Simulation summary

## initially clean Si(100)-p(2×2) buckled-dimer surface with F at a coverage of 13.5 × 10¹⁴ cm⁻², one impact of a neutral 25 eV He atom, target at 0 K, bombarded at normal incidence, line of incidence 0.72 Å from F (1.0 Å above the surface) and 1.81 Å from Si (0.2 Å deep), depth zero at the highest host atom, negative on the vacuum side
r²SCAN molecular dynamics results
remark: one trajectory, not a mean
projectile nearest-neighbour distance after 0.4 fs: 2.81 angstrom
projectile nearest-neighbour distance after 2.2 fs: 2.19 angstrom
projectile nearest-neighbour distance after 4.1 fs: 1.60 angstrom
projectile nearest-neighbour distance after 6 fs: 1.11 angstrom
projectile nearest-neighbour distance after 8.6 fs: 1.17 angstrom
projectile nearest-neighbour distance after 10.8 fs: 1.74 angstrom